Compound, System, Method, Remark, Change in the potential step ΔV = V(vacuum above) − V(vacuum below) [mV], Reversible 2D polarisation P⊥ (half the absolute change in perpendicular dipole moment per unit area) [pC/m]
ZrSSe (Se-Zr-S from the bottom) on ZrS2 bilayer sliding from AbC AbC to AbC BcA stacking, "registry given bottom first, anions in caps, strained to a shared lattice constant a", HSE06-D3(BJ) on r2SCAN+rVV10 geometries, not checked against measurements, 37.9, 0.168
a bilayer of MoSSe (Se-Mo-S from the bottom) on MoSSe (S-Mo-Se from the bottom) sliding from AbA BcB to AbA CaC stacking, "at -4% biaxial strain, sites lettered from the bottom, anions in capitals", HSE06-D3(BJ) on r2SCAN+rVV10 geometries, not checked against measurements, 42.7, 0.189
bilayer of GaSe-type GaInSe2 (Se-In-Ga-Se from the bottom) on ZrSe2 sliding from AbC AccA to AbC BaaB stacking, "registry given bottom first, anions in caps, strained to a shared lattice constant a", HSE06-D3(BJ) on r2SCAN+rVV10 geometries, not checked against measurements, -53.9, 0.239